First-principles data

* Ba₂NiZn (R3m): HSE06 (remark: without LO-TO splitting) top zone-centre optical mode 139 cm⁻¹
* GaAlB₃N₅ (R3m), at 5 GPa: HSE06 (remark: without LO-TO splitting) top zone-centre optical mode 1276 cm⁻¹
* K₂CO₃ (P6₃/mcm): PBEsol (remark: without LO-TO splitting) top zone-centre optical mode 1391 cm⁻¹
* Rb₂HfCl₂I₄ (C2/m), -1% uniaxial strain along [100]: HSE06 (remark: without LO-TO splitting) top zone-centre optical mode 288 cm⁻¹